Calculated properties

According to vdW-DF-cx, Pd7Ge2Si2 (space group P3m1, #156) has a density of states within about 0.4 eV of the Fermi level of 0.319 states/eV per atom.
At the v2-sregTM level, GaZr4B (space group P4/mcc, #124) (at the lattice parameters of Ta4GaB) (remark: doubtful: the average over energy may be far from the value at the Fermi level itself, and can even change the other way) shows a density of states within about 0.4 eV of the Fermi level of 0.839 states/eV per atom.